Simulation summary

At the HSE06 level, wolframite-type NiMoO4 (+0.8% [010] uniaxial strain) shows an a of 4.592 Å, a b-axis lattice constant of 5.731 Å, a length of lattice vector c of 4.848 Å, a density ρ of 5.692 g cm⁻³, a ⟨dNN⟩ of 1.850 Å and a shortest center-to-vertex distance in the Ni coordination polyhedron of 2.043 Å. At the r²SCAN level, Co1 Hf3 Ni2 Si3 in P3m1, #156 shows an a of 3.938 Å, a length of lattice vector c of 10.80 Å, a density ρ of 9.109 g cm⁻³ and a ⟨dNN⟩ of 2.435 Å.